Triisobutylaluminium adsorbed on bare Ru(0001) slab (1.57 nm² supercell) was studied in r2SCAN+rVV10, where its molecular adsorption energy (negative if bound) equals -3.22 eV. Within rev-vdW-DF2, CH2CHCH(CH2)O* + O* → CH2CH(O)CHCH* + OH* on Mo(110) (remark: this method missed its lab check) is found to have an activation barrier from the separately adsorbed reactants of 1.23 eV. Within transition-state theory on rev-vdW-DF2//r2SCAN+rVV10, the reaction Ru(EtCp)2 → C14H17Ru* + H* (by C-H scission; Ru(EtCp)2 = bis(ethylcyclopentadienyl)ruthenium) at a full inhibitor layer of acetylacetone (enol) (bound by Hacac → C5H7O2* + ½ H2; 2.7 per nm²) on bare W(110) slab (1.48 nm² periodic slab, gas held at 10 Pa) (remark: not checked against measurements; an unconfirmed saddle; assumes that the H is carried off; with estimated vibrations) is found to have a log10 of the net rate per site in s⁻¹, ignoring competing reactions (150 °C) of -14.7, a log10 of the net rate per site in s⁻¹, ignoring competing reactions (250 °C) of -12.2 and a log10 of the net rate per site in s⁻¹, ignoring competing reactions (350 °C) of -10.5. the first transition state in the aqueous cleavage of the Si-Si bond of Si(OH)3-SiH3 (a cluster model of silicon) by OH⁻ (2 further explicit waters, etchant at 1 mol/L, associative path; at this point: Si-O forms and H transfer) was studied in ωB97M-V/SMD//B3LYP-D4, where its Si-Si Wiberg bond order (bond to the leaving group) equals 0.88, its intrinsic atomic orbital charge on the central Si equals 1.53 e, its intrinsic atomic orbital charge on the leaving Si equals 0.27 e and its Si-O Wiberg bond order (forming bond) equals 0.21. gaseous MoCp2F (name: bis(cyclopentadienyl)fluoromolybdenum) was studied in PBE0-D3(BJ)//ωB97X-D3(BJ) (remark: not checked against measurements), where its vertical ionization energy equals 6.19 eV, its adiabatic ionization energy equals 6.08 eV, its vertical electron affinity equals 0.34 eV, its adiabatic electron affinity equals 0.76 eV and its anion vertical detachment energy equals 1.03 eV. gaseous SnEt2Cl2 (name: dichlorodiethyltin) was studied in binary-encounter-Bethe (BEB) theory on Hartree-Fock orbitals with an ωB97M-V threshold (remark: not checked against measurements), where its peak total electron-impact ionization cross section equals 20.5 Å² and its electron energy at the peak of the ionization cross section equals 70 eV. Within RPBE-D3//r2SCAN+rVV10, bare m-ZrO2(-111) with adsorbed H2O (coverage 0.75 per nm², reacted: split into OH (on Zr) and H (on O), 1 O-H bond opened) (remark: other products may be lower) is found to have a reactive adsorption energy from the gas (negative if exothermic) of -1.17 eV. The reaction O-H* + Ir(acac)3 → O-Ir(acac)2* + Hacac (Ir(acac)3 = tris(acetylacetonato)iridium) at a full inhibitor layer of (dimethylamino)trimethylsilane (bound by SiMe3(NMe2) + H* → SiC3H9* + C2H7N; 2.8 per nm²), less one molecule per cell, on amorphous SiO2 with 4.1 OH per nm² (1.45 nm² cell, gas at 10 Pa) was studied in transition-state theory on r2SCAN+rVV10 (remark: not checked against measurements; one patch of a glass that a learned potential made; the slab has a lower form; with estimated vibrations), where its Arrhenius activation energy of desorption of the gaseous product (250 °C) equals 0.95 eV, its log10 of the prefactor of desorption of the gaseous product in s⁻¹ (250 °C) equals 17.8 and its log10 of the rate constant of desorption of the gaseous product in s⁻¹ (250 °C) equals 8.6. Within PBEsol on HSE06 geometries, a substitutional Cu impurity (Cu_Si) in diamond cubic Si (Fd-3m) (charge +1, spin 1, about C3v symmetry, nucleus: Si with 4 Si at 2.35 to 2.36 Å, 3.85 Å from the atom with the most spin, mean of 6 alike) (remark: the ground state is unsure; the isotropic part lacks core polarization) is found to have an isotropic ²⁹Si hyperfine coupling a of -3.62 MHz and an axial ²⁹Si hyperfine coupling b (A∥ = a + 2b) of -1.93 MHz. AlN(10-10), with one OH on each top Al and one H on each top N, after replacing 1.1 OH per nm² by Cl (0.93 nm² cell) was studied in r2SCAN+rVV10 (remark: the starting surface has a lower form), where its mean Bader charge (added Cl bonded to 1 Al) equals -0.83 e and its mean Cl-Al bond length (added Cl bonded to 1 Al) equals 2.157 Å. Within ωB97M-V/SMD//B3LYP-D4, the aqueous cleavage of the Si-Si bond of Si(BH3⁻)(SiH3)(OH)-SiH3 (a cluster model of silicon with boron) by HF2⁻ (with 3 extra water molecules treated explicitly, 1 mol L⁻¹ etchant, direct pathway involving no adduct) (remark: this method missed its lab check; the change with temperature is unreliable; continuum solvation is poor at so high a charge) is found to have a Gibbs energy barrier at 80 °C (largest rise from the reactants or any minimum reached first) of 93.6 kJ/mol and a log10 of the Eyring rate per bond in s⁻¹ (80 °C, 1 mol/L of etchant) of -1.0. Within PBEsol ΔSCF on r2SCAN+rVV10 geometries, an N atom (in C2H6NSn; bonded to 2 C and Sn) of reacted Sn(NMe2)4 (split into C2H6NSn (on Si and Ti), 2 × C2H6N (on Ti) and C2H6N (on Si)) on clean C54-TiSi2(001) (0.64 nm⁻² coverage) (remark: its lab check passed, but had no case like this; the thin slab distorts; the surface is metastable, as it has a lower form; other products may be lower) is found to have a core-level N 1s binding energy (from the Fermi level, calibrated to one measured line) of 397.95 eV. Within RPBE//rev-vdW-DF2, SiHCl adsorbed on Ni/Si-terminated NiSi(010) (axes b < a < c) (remark: the same calculation in rev-vdW-DF2 missed its lab check) is found to have a formation energy (against SiH4(g), HCl(g) and H2(g)) of -1.46 eV. A substitutional F impurity at the O site (F_O) in hexagonal La2O3 (charge 0, spin 1/2, on the O site with 6 La at a mean 2.73 Å, about C3v symmetry, nucleus: La with 7 O at 2.31 to 2.76 Å, 3.97 Å from the atom with the most spin, mean of 3 alike) was studied in HSE06 (remark: this charge is never the stable one; the defect's images may have set the spin's place), where its net spin on the atom (in its Voronoi cell) equals 0.005 electrons, its net d spin on the atom (in its PAW sphere) equals 0.003 electrons and its net f spin on the atom (in its PAW sphere) equals 0.002 electrons. Within r2SCAN, an In atom (bonded to 5 O at 2.07 to 2.34 Å) in amorphous InGaZnO4 (cooled at 270 K/ps) (defect-free, quenched sample 8) (remark: such values missed their lab check, which had only other elements; a learned potential made the glass) is found to have a quadrupole coupling C_Q of ¹¹⁵In of 212 MHz and a field-gradient asymmetry η of 0.86. Within ωB97M-V without VV10//ωB97X-D3(BJ), gaseous ZrCl3(NMe2) (name: trichloro(dimethylamido)zirconium) (remark: not checked against measurements) is found to have a mean static electronic polarizability of 17.6 Å³.